IAtCl₂ (P1̄) / HSE06+D3 / calculated band-gap energy: 1.49 eV
monoclinic fergusonite LuNbO₄, [010] axis strained uniaxially by -2% / HSE06 hybrid DFT / calculated band-gap energy: 5.29 eV